Calculations on LiHC2O2 [No. 2] with DFT-r2SCAN yield an electric field gradient V_zz at Li of -0.032 ×10²¹ V/m², a (V_xx − V_yy)/V_zz at the Li site of 0.35, a magnitude of e²qQ/h at the Li site of 0.031 MHz, a highest ν_NQR(Li) of 0.016 MHz, an electric field gradient V_zz at H of 2.84 ×10²¹ V/m² and a (V_xx − V_yy)/V_zz at the H site of 0.04.

With DFT-r2SCAN, we obtain for KSiBO4 [No. 159] a potassium 3p occupation number per atom of 6.0, an occupied K 3p band centre relative to the VBM of -11.24 eV, a silicon 3p occupation number per atom of 1.0, an occupied Si 3p band centre relative to the VBM of -5.00 eV, a boron 2p occupation number per atom of 1.1 and an occupied B 2p band centre relative to the VBM of -6.15 eV.